Computed values

1. zircon-type ZrSiO<sub>4</sub>, oxygen-site sulfur: r2SCAN with HSE06 band edges ZPL energy for electron capture by the +2 charge state 4.70 eV, lattice relaxation energy for electron capture by the +2 charge state 2.69 eV, average phonon energy for electron capture in charge state +2 59 meV, lower bound on the Huang–Rhys factor S for electron capture in charge state +2 45.4, classical ΔE<sub>b</sub> for nonradiative electron capture at charge +2 0.37 eV, photoluminescence linewidth at 300 K for recombination of a conduction-band electron with the defect in charge state +2 1.04 eV
2. zinc blende GeSi, silicon-site cerium: DD-RSH-CAM (remark: not converged with the cell's size; a charge may not be stable; not checked against measurements) ZPL energy for electron capture by the 0 charge state 0.53 eV, lattice relaxation energy for electron capture by the 0 charge state 0.26 eV, average phonon energy for electron capture in charge state 0 17 meV, lower bound on the Huang–Rhys factor S for electron capture in charge state 0 15.5, classical ΔE<sub>b</sub> for nonradiative electron capture at charge 0 0.07 eV
3. stibnite antimony trisulfide in Pnma, #62, antimony-site molybdenum, on the 4c site with 5 S neighbours at a mean 2.70 Å: r2SCAN+rVV10 with HSE06 band edges (remark: a charge may not be stable) ZPL energy for electron capture by the +1 charge state 1.08 eV, lattice relaxation energy for electron capture by the +1 charge state 0.28 eV, average phonon energy for electron capture in charge state +1 27 meV, lower bound on the Huang–Rhys factor S for electron capture in charge state +1 10.5, classical ΔE<sub>b</sub> for nonradiative electron capture at charge +1 0.57 eV, photoluminescence linewidth at 300 K for recombination of a conduction-band electron with the defect in charge state +1 0.30 eV
4. rock salt lead selenide in Fm-3m, #225, tungsten at an interstitial site: r2SCAN+rVV10 with HSE06 band edges (remark: a lower state may be missing; this method missed its lab check on levels) ZPL (h⁺ capture at q = +3) 0.55 eV, lattice reorganization energy λ (h⁺ capture, initial q = +3) 0.26 eV, mean phonon energy ħω for hole capture at q = +3 16 meV, lower bound on the electron–phonon coupling strength (Huang–Rhys S) for hole capture at defect charge +3 16.3, classical NMP hole-capture barrier (initial charge state +3) 0.08 eV, full width at half maximum of the emission band at 300 K for hole capture at charge +3 0.28 eV
5. tetragonal AlInP<sub>2</sub> in P-4m2, #115, aluminum-site zirconium: r2SCAN with HSE06 band edges + a polaron self-interaction correction (remark: this method missed its lab check on levels) ZPL (h⁺ capture at q = 0) 1.45 eV, lattice reorganization energy λ (h⁺ capture, initial q = 0) 0.13 eV, full width at half maximum of the emission band at 300 K for hole capture at charge 0 0.19 eV
6. ferroelectric LiTaO3 in R3c, Pt on Ta's site: HSE06 (remark: a charge may not be stable) ZPL energy for electron capture by the 0 charge state 3.91 eV, lattice relaxation energy for electron capture by the 0 charge state 0.88 eV, average phonon energy for electron capture in charge state 0 88 meV, lower bound on the Huang–Rhys factor S for electron capture in charge state 0 10.1, classical ΔE<sub>b</sub> for nonradiative electron capture at charge 0 2.59 eV, peak emission energy E<sub>em</sub> for electron capture at charge 0 (if radiative) 3.03 eV
7. rhombohedral barium titanate in R3m, #160, barium-site ruthenium: DD-RSH-CAM ZPL energy for electron capture by the +2 charge state 2.81 eV, lattice relaxation energy for electron capture by the +2 charge state 1.12 eV, average phonon energy for electron capture in charge state +2 68 meV, classical ΔE<sub>b</sub> for nonradiative electron capture at charge +2 0.63 eV, peak emission energy E<sub>em</sub> for electron capture at charge +2 (if radiative) 1.69 eV, photoluminescence linewidth at 300 K for recombination of a conduction-band electron with the defect in charge state +2 0.70 eV
8. orthorhombic lead zirconate in Pbam, #55, nitrogen at an interstitial site: r2SCAN with HSE06 band edges (remark: a lower state may be missing) ZPL energy for electron capture by the 0 charge state 2.15 eV, lattice relaxation energy for electron capture by the 0 charge state 1.17 eV, photoluminescence linewidth at 300 K for recombination of a conduction-band electron with the defect in charge state 0 0.69 eV
9. rhombohedral bismuth selenide in R-3m, #166, platinum at an interstitial site: r2SCAN+rVV10 with HSE06 band edges (remark: a lower state may be missing; this method missed its lab check on levels) ZPL (h⁺ capture at q = +1) 0.46 eV, lattice reorganization energy λ (h⁺ capture, initial q = +1) 0.49 eV
10. trigonal yttrium oxyfluoride, yttrium-site iridium: DD-RSH-CAM ZPL energy for electron capture by the 0 charge state 4.27 eV, lattice relaxation energy for electron capture by the 0 charge state 1.31 eV, average phonon energy for electron capture in charge state 0 79 meV, lower bound on the Huang–Rhys factor S for electron capture in charge state 0 16.6, classical ΔE<sub>b</sub> for nonradiative electron capture at charge 0 1.68 eV, peak emission energy E<sub>em</sub> for electron capture at charge 0 (if radiative) 2.96 eV
11. luzonite AlAs<sub>4</sub>Ga<sub>3</sub>, arsenic-site oxygen, an ordered alloy: r2SCAN with HSE06 band edges (remark: this method missed its lab check on levels) ZPL (h⁺ capture at q = -1) 0.96 eV, lattice reorganization energy λ (h⁺ capture, initial q = -1) 0.77 eV, mean phonon energy ħω for hole capture at q = -1 16 meV, lower bound on the electron–phonon coupling strength (Huang–Rhys S) for hole capture at defect charge -1 48.9, classical NMP hole-capture barrier (initial charge state -1) 0.01 eV
12. MgAl2O4 spinel in Fd-3m, vanadium (V, which isn't a vacancy) on Mg's site: DD-RSH-CAM (remark: this method missed its lab check on levels) ZPL (h⁺ capture at q = 0) 6.27 eV, lattice reorganization energy λ (h⁺ capture, initial q = 0) 1.53 eV, mean phonon energy ħω for hole capture at q = 0 86 meV, lower bound on the electron–phonon coupling strength (Huang–Rhys S) for hole capture at defect charge 0 17.7, classical NMP hole-capture barrier (initial charge state 0) 3.68 eV, luminescence band maximum for radiative capture of a hole by the defect with charge 0 4.74 eV
13. c-boron arsenide, boron-site strontium: HSE06 (remark: not checked against measurements) ZPL (h⁺ capture at q = -1) 0.92 eV
14. 2H-molybdenum diselenide in P6<sub>3</sub>/mmc, #194, manganese at an interstitial site: HSE06 (remark: a lower state may be missing; a less sure level; this method missed its lab check on levels) ZPL (h⁺ capture at q = +1) 0.90 eV, lattice reorganization energy λ (h⁺ capture, initial q = +1) 0.02 eV, luminescence band maximum for radiative capture of a hole by the defect with charge +1 0.88 eV, full width at half maximum of the emission band at 300 K for hole capture at charge +1 0.08 eV
15. tetragonal Al<sub>2</sub>AsSb in P-4m2, #115, boron at an interstitial site, an ordered alloy: DD-RSH-CAM (remark: a lower state may be missing; this method missed its lab check on levels) ZPL energy for electron capture by the +1 charge state 0.78 eV
16. triclinic Ge<sub>4</sub>SSe<sub>3</sub> in P-1, #2, tungsten at an interstitial site, an ordered alloy: DD-RSH-CAM (remark: a lower state may be missing; a charge may not be stable; this method missed its lab check on levels) ZPL energy for electron capture by the +1 charge state 0.73 eV
17. cubic MgSe<sub>4</sub>Zn<sub>3</sub> in P-43m, #215, magnesium-site silver, an ordered alloy: DD-RSH-CAM (remark: this method missed its lab check on levels) ZPL energy for electron capture by the 0 charge state 2.53 eV, lattice relaxation energy for electron capture by the 0 charge state 0.26 eV, average phonon energy for electron capture in charge state 0 21 meV, lower bound on the Huang–Rhys factor S for electron capture in charge state 0 12.2, classical ΔE<sub>b</sub> for nonradiative electron capture at charge 0 4.99 eV, peak emission energy E<sub>em</sub> for electron capture at charge 0 (if radiative) 2.28 eV
18. cubic Al<sub>3</sub>InP<sub>4</sub> in P-43m, #215, aluminum-site gold, an ordered alloy: r2SCAN with HSE06 band edges ZPL energy for electron capture by the 0 charge state 1.37 eV, lattice relaxation energy for electron capture by the 0 charge state 0.17 eV, average phonon energy for electron capture in charge state 0 34 meV, lower bound on the Huang–Rhys factor S for electron capture in charge state 0 5.1, classical ΔE<sub>b</sub> for nonradiative electron capture at charge 0 2.08 eV, photoluminescence linewidth at 300 K for recombination of a conduction-band electron with the defect in charge state 0 0.24 eV
19. rhombohedral lanthanum aluminate, aluminum-site tungsten: HSE06 ZPL (h⁺ capture at q = +2) 2.96 eV, lattice reorganization energy λ (h⁺ capture, initial q = +2) 0.97 eV, mean phonon energy ħω for hole capture at q = +2 88 meV, lower bound on the electron–phonon coupling strength (Huang–Rhys S) for hole capture at defect charge +2 10.9, classical NMP hole-capture barrier (initial charge state +2) 1.03 eV, luminescence band maximum for radiative capture of a hole by the defect with charge +2 1.99 eV
20. zinc telluride, zinc-site potassium: HSE06 (remark: a charge may not be stable; not checked against measurements) ZPL energy for electron capture by the 0 charge state 1.87 eV, lattice relaxation energy for electron capture by the 0 charge state 0.58 eV, average phonon energy for electron capture in charge state 0 12 meV, lower bound on the Huang–Rhys factor S for electron capture in charge state 0 46.9, classical ΔE<sub>b</sub> for nonradiative electron capture at charge 0 0.72 eV, peak emission energy E<sub>em</sub> for electron capture at charge 0 (if radiative) 1.29 eV
21. Dy2O3 in Ia-3, interstitial Ru: HSE06 (remark: a lower state may be missing; this method missed its lab check on levels) ZPL (h⁺ capture at q = +1) 3.59 eV, lattice reorganization energy λ (h⁺ capture, initial q = +1) 1.51 eV, mean phonon energy ħω for hole capture at q = +1 52 meV, lower bound on the electron–phonon coupling strength (Huang–Rhys S) for hole capture at defect charge +1 29.1, classical NMP hole-capture barrier (initial charge state +1) 0.71 eV, luminescence band maximum for radiative capture of a hole by the defect with charge +1 2.07 eV
22. zinc blende boron phosphide, boron-site gold: DD-RSH-CAM ZPL (h⁺ capture at q = -1) 1.21 eV
23. rutile GeO2 in P42/mnm, Pd on Ge's site: r2SCAN with HSE06 band edges ZPL (h⁺ capture at q = -1) 3.27 eV, lattice reorganization energy λ (h⁺ capture, initial q = -1) 0.91 eV, mean phonon energy ħω for hole capture at q = -1 88 meV, lower bound on the electron–phonon coupling strength (Huang–Rhys S) for hole capture at defect charge -1 10.3, classical NMP hole-capture barrier (initial charge state -1) 1.54 eV, full width at half maximum of the emission band at 300 K for hole capture at charge -1 0.69 eV
24. cubic Al<sub>3</sub>GaP<sub>4</sub> in P-43m, #215, aluminum-site potassium, an ordered alloy: HSE06 ZPL energy for electron capture by the 0 charge state 1.25 eV, lattice relaxation energy for electron capture by the 0 charge state 0.20 eV, average phonon energy for electron capture in charge state 0 28 meV, classical ΔE<sub>b</sub> for nonradiative electron capture at charge 0 1.36 eV, peak emission energy E<sub>em</sub> for electron capture at charge 0 (if radiative) 1.05 eV, photoluminescence linewidth at 300 K for recombination of a conduction-band electron with the defect in charge state 0 0.25 eV
25. 3C-silicon carbide, gold at an interstitial site: HSE06 (remark: a lower state may be missing; the guest may have taken a host atom's site; this method missed its lab check on levels) ZPL energy for electron capture by the +2 charge state 1.64 eV, lattice relaxation energy for electron capture by the +2 charge state 0.29 eV, average phonon energy for electron capture in charge state +2 80 meV, lower bound on the Huang–Rhys factor S for electron capture in charge state +2 3.6, classical ΔE<sub>b</sub> for nonradiative electron capture at charge +2 1.58 eV, peak emission energy E<sub>em</sub> for electron capture at charge +2 (if radiative) 1.35 eV
26. cubic AlGa<sub>3</sub>P<sub>4</sub> in P-43m, #215, aluminum-site iridium, an ordered alloy: DD-RSH-CAM (remark: a lower state may be missing; a charge may not be stable) ZPL energy for electron capture by the +1 charge state 1.28 eV, lattice relaxation energy for electron capture by the +1 charge state 0.23 eV, average phonon energy for electron capture in charge state +1 28 meV, lower bound on the Huang–Rhys factor S for electron capture in charge state +1 8.3, classical ΔE<sub>b</sub> for nonradiative electron capture at charge +1 1.19 eV, peak emission energy E<sub>em</sub> for electron capture at charge +1 (if radiative) 1.05 eV
27. 2H-molybdenum ditelluride in P6<sub>3</sub>/mmc, #194, titanium at an interstitial site: r2SCAN+rVV10 with HSE06 band edges (remark: a lower state may be missing) ZPL (h⁺ capture at q = +1) 0.77 eV, lattice reorganization energy λ (h⁺ capture, initial q = +1) 0.06 eV, full width at half maximum of the emission band at 300 K for hole capture at charge +1 0.14 eV
28. tetragonal MgSe<sub>2</sub>Zn in P-4m2, #115, magnesium-site rhodium, an ordered alloy: DD-RSH-CAM ZPL (h⁺ capture at q = -1) 2.73 eV, lattice reorganization energy λ (h⁺ capture, initial q = -1) 0.42 eV, mean phonon energy ħω for hole capture at q = -1 22 meV, lower bound on the electron–phonon coupling strength (Huang–Rhys S) for hole capture at defect charge -1 19.7, classical NMP hole-capture barrier (initial charge state -1) 3.12 eV, luminescence band maximum for radiative capture of a hole by the defect with charge -1 2.30 eV
29. cristobalite-like germanium diselenide in I-42d, #122, germanium-site ruthenium: HSE06 (remark: a lower state may be missing) ZPL (h⁺ capture at q = -1) 1.46 eV, lattice reorganization energy λ (h⁺ capture, initial q = -1) 0.39 eV, mean phonon energy ħω for hole capture at q = -1 20 meV, lower bound on the electron–phonon coupling strength (Huang–Rhys S) for hole capture at defect charge -1 19.7, classical NMP hole-capture barrier (initial charge state -1) 0.75 eV, luminescence band maximum for radiative capture of a hole by the defect with charge -1 1.07 eV
30. ceria (CeO2) in Fm-3m, C on O's site: r2SCAN with HSE06 band edges ZPL (h⁺ capture at q = +1) 2.49 eV, lattice reorganization energy λ (h⁺ capture, initial q = +1) 0.46 eV, mean phonon energy ħω for hole capture at q = +1 70 meV, lower bound on the electron–phonon coupling strength (Huang–Rhys S) for hole capture at defect charge +1 6.6, classical NMP hole-capture barrier (initial charge state +1) 2.21 eV, full width at half maximum of the emission band at 300 K for hole capture at charge +1 0.45 eV
31. monoclinic Al<sub>7</sub>InN<sub>8</sub> in Cm, #8, indium-site cerium, an ordered alloy: DD-RSH-CAM (remark: not checked against measurements) ZPL (h⁺ capture at q = 0) 3.28 eV, lattice reorganization energy λ (h⁺ capture, initial q = 0) 0.83 eV, mean phonon energy ħω for hole capture at q = 0 87 meV, lower bound on the electron–phonon coupling strength (Huang–Rhys S) for hole capture at defect charge 0 9.6, classical NMP hole-capture barrier (initial charge state 0) 1.81 eV, luminescence band maximum for radiative capture of a hole by the defect with charge 0 2.45 eV
32. ordered inverse spinel zinc orthostannate in P4<sub>1</sub>22, #91, tin-site iridium: r2SCAN with HSE06 band edges ZPL (h⁺ capture at q = 0) 1.74 eV, lattice reorganization energy λ (h⁺ capture, initial q = 0) 0.63 eV, mean phonon energy ħω for hole capture at q = 0 64 meV, lower bound on the electron–phonon coupling strength (Huang–Rhys S) for hole capture at defect charge 0 9.9, classical NMP hole-capture barrier (initial charge state 0) 0.49 eV, full width at half maximum of the emission band at 300 K for hole capture at charge 0 0.51 eV